Crystal; Symmetry; System; Functional; Work function [eV]
Co₂Fe₃B₂; No. 65; (111) facet; r²SCAN; 5.0
SnNiNd₂; No. 63; (101) facet, without spin polarization; PBEsol; 3.6
Ga₄Fe₃; No. 12; (001) facet; r²SCAN; 4.5
GaSr₅O₂; No. 65; (021) facet; r²SCAN; 2.6
IrKGe; No. 129; (001) facet; r²SCAN; 1.5
TaV2C2; R-3m; (01-15) surface; r²SCAN; 4.1
HfZr2P; P42/n; (111) surface; r²SCAN; 3.6
SnPt₂Sb; No. 187; (112̄0) facet; r²SCAN; 4.8